B1 zinc(II) oxide | PW91 | computed band gap: 0.98 eV [lab value: ZnO (adamantine, P63mc): band gap = 3.3 eV (300 K)]